We ran r2SCAN+rVV10 on the reaction S-H* + Hf(NMe2)4 → S-Hf(NMe2)3* + HNMe2 (first ligand exchange) on Ge(100)-(2×1), with one SH and one H on each dimer, and every SH on the same side of the row (1.28 nm² cell) (remark: the reference surface relaxed to a lower form) and found that its length of the new Hf-S bond in the product is 2.51 Å. When the reaction O-HfBr3* + H2S → O-HfBr2(SH)* + HBr (co-reactant's ligand exchange; following O-H* + HfBr4 → O-HfBr3* + HBr; the grafted Hf is bonded to one O and one OH of the surface) on hydroxylated α-cristobalite SiO2(101) with 4.9 single silanols per nm² (surface supercell of 1.63 nm²) is calculated with r2SCAN+rVV10, the length of the new Hf-S bond in the product is 2.46 Å.